First-principles data

## amorphous BaO on InP
r2SCAN with hybrid band edges results
remark: a learned potential made the glass; this method failed its lab check
electron barrier: 1.563 eV
hole barrier: 0.804 eV

## AuGa on 4H-SiC(000-1)
r2SCAN with HSE06 band edges results
remark: this method failed its lab check
electron barrier: 2.19 eV
hole barrier: 0.95 eV

## Fm-3m PaN(111) deposited on P-31m InSiTe3(0001)
r2SCAN+rVV10 with HSE06 band edges results
remark: this method failed a lab check: a barrier's change between two metals on one substrate
electron barrier: 0.01 eV
hole barrier: 0.87 eV

## film of TaIr on InGaAs2(001)
r2SCAN with HSE06 band edges results
remark: this method failed its lab check
electron barrier: -0.11 eV
hole barrier: 0.63 eV

## film of AuGa2 on O-terminated diamond(111)
r2SCAN with HSE06 band edges results
remark: this method failed its lab check
electron barrier: 4.21 eV
hole barrier: 1.09 eV

## Fm-3m VN(100) deposited on Pnma SrHfO3(010)
r2SCAN+rVV10 with HSE06 band edges results
remark: this method failed a lab check: a barrier's change between two metals on one substrate
electron barrier: 1.88 eV
hole barrier: 3.86 eV

## LiCl(110) (rock salt type) with a Pt3Sn(111) overlayer
r2SCAN+rVV10 with HSE06 band edges results
electron barrier: 4.55 eV

## Fm-3m CoSi2(110) deposited on F-43m AlP(110)
r2SCAN+rVV10 with HSE06 band edges results
remark: this method failed a lab check: a barrier's change between two metals on one substrate
electron barrier: 0.60 eV
hole barrier: 1.67 eV

## amorphous Mg0.6Ti0.4O1.4 on GaAs
r2SCAN with hybrid band edges results
remark: a learned potential made the glass; this method failed its lab check
electron barrier: 1.76 eV
hole barrier: 2.858 eV

## Fm-3m LaSe(100) on Pnma Ca2Sn(100)
r2SCAN+rVV10 with HSE06 band edges results
remark: this method failed a lab check: a barrier's change between two metals on one substrate
electron barrier: 0.17 eV
hole barrier: 0.20 eV

## P6_3/mcm Nb5N6(0001) deposited on P6_3/mmc BaAgP(0001)
r2SCAN+rVV10 with HSE06 band edges results
remark: this method failed a lab check: a barrier's change between two metals on one substrate
electron barrier: 0.40 eV
hole barrier: 0.33 eV

## monolayer HfSe2 on TaSe2
r2SCAN+rVV10 with HSE06 band edges results
remark: this method failed a lab check: a barrier's change between two contacts, against spectra
electron barrier: 0.781 eV
hole barrier: 0.355 eV

## SrO-terminated SrTiO3(001) (cubic perovskite type) with a Cr(110) overlayer
r2SCAN+rVV10 with HSE06 band edges results
electron barrier: 0.32 eV

## Os(0001) on Al2O3(100) (β-gallia structure)
r2SCAN+rVV10 with HSE06 band edges results
electron barrier: 2.52 eV

## a-Zr0.9Sr0.1O1.9/ML MoTe2 stack
r2SCAN with hybrid band edges results
remark: a learned potential made the glass; this method failed its lab check
electron barrier: 1.732 eV
hole barrier: 2.469 eV

## Zr-terminated CaZrO3(010) (orthorhombic perovskite type) with a TiAl(101) overlayer
r2SCAN+rVV10 with HSE06 band edges results
electron barrier: 1.58 eV

## ML SnS on a NiSi2(111) electrode
r2SCAN+rVV10 with HSE06 band edges results
remark: this method failed a lab check: a barrier's change between two contacts, against spectra
electron barrier: 0.877 eV
hole barrier: 1.261 eV

## Pmmn TaNi3(001) on Pm-3m Mg3NF3(100)
r2SCAN+rVV10 with HSE06 band edges results
remark: this method failed a lab check: a barrier's change between two metals on one substrate
electron barrier: 2.45 eV
hole barrier: 3.03 eV

## R-3m SrSn2As2(0001) on P42/mnm MgF2(100)
r2SCAN+rVV10 with HSE06 band edges results
remark: this method failed a lab check: a barrier's change between two metals on one substrate
electron barrier: 2.00 eV
hole barrier: 7.63 eV

## Ni3Si on Si(001), with segregated Sr
r2SCAN with HSE06 band edges results
remark: this method failed its lab check
electron barrier: 0.40 eV
hole barrier: 0.72 eV

## amorphous Lu0.9Si0.1O1.55 on GaN
r2SCAN with hybrid band edges results
remark: a learned potential made the glass; this method failed a lab check: barrier for electrons
electron barrier: 1.555 eV

## film of V2Ga5 on 4H-SiC(000-1)
r2SCAN with HSE06 band edges results
remark: this method failed its lab check
electron barrier: 1.89 eV
hole barrier: 1.25 eV

## P6_3/mmc Ta2AlC(0001) deposited on F-43m TbNiSb(110)
r2SCAN+rVV10 with HSE06 band edges results
remark: this method failed a lab check: a barrier's change between two metals on one substrate; 4f levels left out
electron barrier: 0.10 eV
hole barrier: 0.34 eV

## LaH2 on Si(111)
r2SCAN with HSE06 band edges results
remark: this method failed its lab check
electron barrier: 0.25 eV
hole barrier: 0.87 eV

## TiPdGe on Si(001)
r2SCAN with HSE06 band edges results
remark: this method failed its lab check
electron barrier: 0.26 eV
hole barrier: 0.86 eV

## CaWO4(112) (scheelite type) with a W(110) overlayer
r2SCAN+rVV10 with HSE06 band edges results
remark: the interface didn't stay intact
electron barrier: 1.41 eV

## film of Ni3B on AlN(10-10)
r2SCAN with HSE06 band edges results
remark: this method failed its lab check
electron barrier: 2.52 eV
hole barrier: 3.09 eV

## ML ZrS2 on a Fe(110) electrode
r2SCAN+rVV10 with HSE06 band edges results
remark: this method failed a lab check: a barrier's change between two contacts, against spectra
electron barrier: 0.475 eV
hole barrier: 1.511 eV

## film of TaN on β-Ga2O3(010)
r2SCAN with HSE06 band edges results
remark: this method failed its lab check
electron barrier: 0.32 eV
hole barrier: 3.87 eV

## film of LaPd5 on ZnO(0001)
r2SCAN with HSE06 band edges results
remark: this method failed its lab check
electron barrier: -1.46 eV
hole barrier: 3.96 eV

## film of Sb on GaN(0001)
r2SCAN with HSE06 band edges results
remark: this method failed its lab check
electron barrier: 0.46 eV
hole barrier: 2.70 eV

## P213 CoSi(110) on P-4m2 InGaSb2(100) [zincblende (110)]
r2SCAN+rVV10 with HSE06 band edges results
remark: this method failed a lab check: a barrier's change between two metals on one substrate
electron barrier: -0.08 eV
hole barrier: 0.20 eV